Simulation summary

With harmonic transition-state theory on optB88-vdW//rev-vdW-DF2, we obtain for the reaction SiHCl3* → SiHCl2* + Cl* on Si-terminated IrSi(011) (axes b < a < c) precovered with 2.5 CH2CHCH2 per nm² (cell cross-section 1.57 nm^2) (remark: the same calculation in rev-vdW-DF2 missed its lab check on clean surfaces' barriers; the barrier may be too high, as the path starts above the reactants' lowest state; the layer rearranges into a higher form than its reference, and a lower one may exist; the saddle is mainly another motion than the bond's breaking; further bonds break past the saddle) a log10 of the forward rate constant in s⁻¹ at 200 °C of 5.6, a log10 of the forward rate constant in s⁻¹ at 300 °C of 6.7, a log10 of the forward rate constant in s⁻¹ at 400 °C of 7.5, a log10 k<sub>b</sub> (s⁻¹ per site, unit coverages) at 300 °C of -0.6 and a log10 γ (reaction probability per gas-phase collision with the surface, no blocking by the layer, 300 °C) of -5.0.
With r²SCAN, we obtain for substitutional As on the In site at the In-core 30° Shockley partial in indium(III) phosphide (InP) (space group F-43m, No. 216) (Burgers vector 1/6⟨112⟩, line along ⟨110⟩, glide plane (111), core structure: glide set, with its core atoms paired along the line, one defect per 16.7 Å of line) an As nearest-neighbour distance at the dislocation core (q = +2) of 2.35 Å, a Löwdin charge on As at the dislocation core in charge state +2 of 0.25 e, a separation between the most favourable binding site and the centre of the dislocation core in charge state +2 of 0.9 Å and an excess Voronoi volume, in the undecorated dislocation core, of the lowest-energy site for defect charge +2 of 5.0 %.
Calculations on the Si–N bond-breaking reaction between HF<sub>2</sub>⁻ and a cluster mimicking silicon nitride (SiF<sub>3</sub>-NHSiH<sub>3</sub>) under aqueous conditions (associative attack at 1 molar etchant, with 2 more water molecules included explicitly) with r2SCAN-D4/SMD//B3LYP-D4 (remark: this method missed its lab check; a deeper minimum may come first, from which it would be higher; ωB97M-V's Si-N barriers are far below those from measured etch rates) yield a Gibbs free energy barrier at 25 °C (largest rise from the reactants or any preceding minimum) of 31.3 kJ mol⁻¹ and a lg(k/s⁻¹) per bond from Eyring theory at 25 °C and c(etchant) = 1 mol/L of 7.3.
Calculations on a surface Si atom (bonded to 3 Ge, and to Zr of the adsorbate; level with the adsorbate-free surface's top heavy atom) beside the adsorbed product of the step Si-H* + ZrCl4 → Si-ZrCl3* + HCl on hydrogen-passivated Si<sub>0.5</sub>Ge<sub>0.5</sub>(100)-2×1 surface (one H on each dimer atom) (adsorbate coverage of 0.82 per nm²) with PBEsol ΔSCF on r2SCAN+rVV10 geometries (remark: its lab check passed, but had no case like this; one random arrangement of the alloy; the product may have lower forms) yield a binding energy E<sub>b</sub> of the silicon 2p3/2 level with respect to the vacuum level of the surface without adsorbates (calibrated to one measured line) of 103.81 eV and a Si 2p3/2 binding energy shift relative to the substrate peak of -0.28 eV.
With HSE06 on r2SCAN+rVV10 geometries, we obtain for non-polar orthorhombic Hf<sub>0.5</sub>Zr<sub>0.5</sub>O<sub>2</sub> (space group Pbcn) co-doped with 6.25 cat.% Y and 6.25 cat.% Ta (in-plane lattice fixed to the polar phase's (001) plane at 0% biaxial strain, most stable orientation of this phase, one Hf<sub>14</sub>Zr<sub>14</sub>Y<sub>2</sub>Ta<sub>2</sub>O<sub>64</sub> special quasirandom structure) (remark: not checked against measurements) a relative energy (polar Pca2_1 film = 0) of 25.5 meV per formula unit.
Calculations on (Si, Ti)-codoped t-HfO<sub>2</sub> (P42/nmc) with dopants on 6.25% and 6.25% of cation sites, respectively (fully relaxed Hf<sub>28</sub>Si<sub>2</sub>Ti<sub>2</sub>O<sub>64</sub> supercell, one special quasi-random structure) with r2SCAN+rVV10 (remark: the tetragonal cell is distorted, and is tetragonal only on average; the cell is held, and may deform if free) yield a mean Z* of Si of 3.90 e, a mean Z* of Hf of 5.26 e, a mean Z* of Ti of 5.27 e and a mean Z* of O of -2.59 e.
With PBEsol on HSE06 geometries, we obtain for barium at the zirconium position in monoclinic zirconium oxide (charge -1, spin 1/2, about C1 symmetry, nucleus: Zr with 7 O at 1.99 to 2.36 Å, 2.29 Å from the atom with the most spin) (remark: this charge is never the stable one) a C<sub>Q</sub>(⁹¹Zr) of -44.6 MHz and a site spin magnetisation (Voronoi-cell integration) of -0.010 electrons.
With PBEsol, we obtain for P21/c-phase ZrO<sub>2</sub> with 3.12% of cation sites La, 3.12% of cation sites Sc and 1.56% of O sites vacant to compensate charge (fully relaxed Zr<sub>30</sub>LaScO<sub>63</sub> supercell, one special quasi-random structure) (remark: not checked against measurements) an energy relative to the polar orthorhombic Pca2_1 phase of -38.4 meV per formula unit.
Calculations on the gas-phase oxygen transfer Co(CH2CHCH2)(CO)2 + N2O → CoO(CH2CHCH2)(CO)2 + N2 with PBE0-D3(BJ)//ωB97X-D3(BJ) (remark: the same calculation in ωB97M-V missed its lab check on activation energies; a far lower saddle may exist) yield an activation enthalpy ΔH‡ at 298 K for the triplet pathway from isolated reactants of 122.0 kJ mol⁻¹.
With non-spin-polarized r2SCAN+rVV10//rev-vdW-DF2 in VASP, we obtain for the reaction SiH* → H* + Si* on NiSi(010) (remark: the same calculation in rev-vdW-DF2 missed its lab check; these minima needn't be the lowest) a ΔE‡_fwd relative to the local minimum adjoining the TS on the reactant side of 0.011 eV and an intrinsic reverse barrier from the local minimum adjoining the transition state on the product side of 0.402 eV.
Calculations on the reaction of HF with the scandium silicate model compound Sc(OH)<sub>2</sub>(H<sub>2</sub>O)-OSi(OH)<sub>3</sub> to break the Sc–O bond under aqueous conditions (3 additional explicit waters, etchant concentration 1 mol/L, via initial coordination of the entering group to the metal) with ωB97M-V/SMD//B3LYP-D4 (remark: this method missed its lab check; the metal has fewer neighbors than in many solids, so may react far more easily than its film; the metal may hold too few waters; ωB97M-V's barriers on metals are below measured ones; forms with a further bridge, which can be much lower, were left out) yield a Gibbs free energy barrier at 25 °C (largest rise from the reactants or any preceding minimum) of 54.4 kJ mol⁻¹ and a lg(k/s⁻¹) per bond from Eyring theory at 25 °C and c(etchant) = 1 mol/L of 3.3.
With rev-vdW-DF2, we obtain for the reaction SiH3Cl* → SiH3* + Cl* on Co/Si-terminated CoSi(100) precovered with 8.5 Cl per nm² (1.17 nm² cell) (remark: the saddle has no imaginary mode on a rigid slab; the layer rearranges into a higher form than its reference, and a lower one may exist) a d(Si–Cl) at the transition state for the bond being cleaved of 2.70 Å, a net atomic Bader charges summed over the adsorbate in the transition state of -0.19 e and a zero-point energy contribution to the forward activation barrier of 0.01 eV.
With HSE06 on r2SCAN geometries, we obtain for an In atom (bonded to 6 O; 2.64 Å from the defect) at interstitial H (charge -1; as a hydroxyl; nearest metals In at 2.4 Å, Ga at 2.4 Å, In at 2.6 Å, In at 2.6 Å and In at 3.1 Å) in amorphous In-Ga-O with In:Ga = 2:1 (remark: such values missed their lab check, which had only other elements; a learned potential made the glass; metals trap two of the electrons, and in HSE06 such forms are almost never as stable as charge +1; includes a lasting rearrangement of the glass) a ¹¹⁵In quadrupole coupling C_Q (eQV_zz/h) of 279 MHz.
Calculations on the band of the torsion of OH bonded to Ga (the 2nd highest in wavenumber of 3 such; one mode per cell) at the reacting site after the step O-H* + MoO2Cl2 → O-MoO2Cl* + HCl on GaAs(110), with one OH on each top Ga and one H on each top As (1.4 nm² cell) with PBEsol (remark: not checked against measurements; the product may have lower forms; rough, from few k-points) yield a total in-plane IR intensity per cell (both components added) of 130 km/mol.
With r2SCAN ΔSCF on r2SCAN+rVV10 geometries, we obtain for an O atom (bonded to C, and to La of the surface; accepting an H bond from O) of intact adsorbed acetylacetone (enol) on bare hexagonal La2O3(0001) (coverage 0.83 per nm²) (remark: its lab check passed, but had no case like this; the substrate's O line converged slowly; at best metastable, as a reacted form is lower; a little less sure, as it converged slowly) an O 1s binding energy shift relative to the substrate peak of 2.25 eV and a relaxation contribution to the O 1s chemical shift with respect to the substrate peak of 1.14 eV.
Calculations on the reaction Si-O + HCl → Si-Cl + H-O of one molecule with one Si-O bond in amorphous Hf2Si2O5N2 (at one 1.6 Å bond picked for a low transition state and for a low product, with the attacked Si bonded to 3 O and 1 N, and the leaving O to 1 Si and 1 Hf at an angle of 137° to the bond, in the product) with r2SCAN+rVV10 (remark: a learned potential made the glass; other bonds change too; the attacked bond doesn't fully break) yield a Si(attacked)–O(leaving) distance of 1.77 Å, a Si(attacked)–Cl(molecule) distance of 2.24 Å, a distance between the attacking molecule's chlorine and the transferring hydrogen of 3.57 Å and a distance between the leaving O and the transferred H of 0.98 Å.